Simulation summary

- Al$_3$GaIn$_4$P$_8$ (I$\bar{4}$m2): r²SCAN enthalpy of formation -0.52 eV atom⁻¹
- Cs2NaIrCl6 (Fm-3m): r2SCANh calculated minimum vertical band gap 2.824 eV
- ZnScBa (P4/mmm): GGA-PBEsol frequency of the lowest Γ-point optical mode (negative values denote imaginary frequencies) 46.61 cm⁻¹
- WHf$_5$ (P4/mmm): PET-OMat-S (machine-learned potential) volume per atom 21.4 Å³ per atom